Calculated properties

RPBE run on Ge, S(Ge)–P(Ge) center, C3v-symmetric defect of charge +1, computed at the measured unit-cell dimensions finished: average P–Ge bond length (3 bonds of the defect P, 64-site supercell, single k-point) = 2.347 Å, average S–Ge bond length (3 bonds of the defect S, 64-site supercell, single k-point) = 2.388 Å